At the hybrid DFT (HSE06) level, chalcopyrite CdSiAs2 shows a calculated Eg^dir of 1.44 eV and a calculated band gap including spin-orbit coupling of 1.39 eV. Measurements on it find a band gap of 1.55 eV (chalcopyrite) and a band gap of 1.6 eV (chalcopyrite, 298 K).

At the r2SCAN+rVV10 level, RhTh3Te2 in P4/mmm shows a V/N of 26.4 Å3/atom.

At the DFT (r2SCAN) level, NaNi3O6 in C2/m (remark: the magnetic order is undecided) shows a net magnetic moment μ of 0.00 μB per atom.

According to r2SCAN+rVV10, hexagonal La2O3 has a ρ of 6.66 g/cc, an energy above the convex hull of competing phases of -453 meV per atom and an E_coh of 7.14 eV per atom. When it is measured, the density is 6.51 g/cm³ (theoretical full density) and the cohesive energy is 7.052 eV per atom (heats of formation).

At the r2SCAN+rVV10 level, Cd1 Cu1 Ga1 S3 in Cm, No. 8 shows a largest principal value of the r2SCAN BTE lattice thermal conductivity tensor at 300 K of 7.38 W/(m·K).

According to DFT (r2SCAN), CaCuP in P63/mmc (wavelength: 827, thickness: 10) has an optical reflectivity at a wavelength of 827 nm of 36 %, a −Re(ε)/Im(ε) at a wavelength of 827 nm of 0.00, a L* value of 75, a CIELAB a* of 1, a CIE b* of 0.0 and a chroma C* of 1.

At the r2SCAN for the defects, against the other code's G0W0 band edges level, B3 AlSb shows a p-type limit of EF − EV(G0W0) of -0.11 eV and an E_CBM(G0W0) − EF at the n-type doping limit of -0.26 eV.

According to DFT (r2SCAN), the (001) surface of Ti3Nb2C4 in C2/m has a workfunction of 3.42 eV.